Compound, Space group, System, Functional, Remark, Computed energy gap [eV], experiment
Sc₂TaVO₈, I-4, "+3% (001) biaxial strain, out-of-plane dimension fixed", DFT (r2SCAN), -, 2.82, -
Ta₂O₅, Cm, +1.5% shear deformation between [100] and [010], hybrid DFT (HSE06), doubtful: the differences between the cells may be largely numerical noise or rounding, 4.57, unstrained Ta2O5 (phase not stated): band gap 3.9 eV
Re₃C, Cmcm, with the lattice vectors of Re₃B, DFT-PBEsol, -, 0.00, -
NiRu, P4/mmm, -, AM05+SOC, -, 0.00, -
Ga₃P₂As, Cc, -, PBE0@PBE, -, 2.77, -
Hf3NbO8, Pmm2, -2.25% uniaxial strain along [001], DFT (LDA), -, 0.00, -
Ni5Al3, Cmmm, -1% biaxial strain in the (001) plane, DFT (LDA), -, 0.00, -
FeNbAs2Cl2, P-6m2, no spin, DFT-PBEsol, -, 0.00, -